Computed values

amorphous InGaZnO4 of low density (5.53 g/cm³), Ga atom (bonded to 5 O; 3.24 Å from the defect) at an O vacancy (charge 0; the missing O was bonded to 3 In and 1 Ga; nearest metals In at 1.5 Å, Ga at 1.8 Å, In at 2.6 Å, In at 2.7 Å and Ga at 3.2 Å) by HSE06 on r2SCAN geometries (remark: such values missed their lab check; a learned potential made the glass; includes a lasting rearrangement of the glass) -> nuclear quadrupole coupling constant C_Q of ⁷¹Ga 13.7 MHz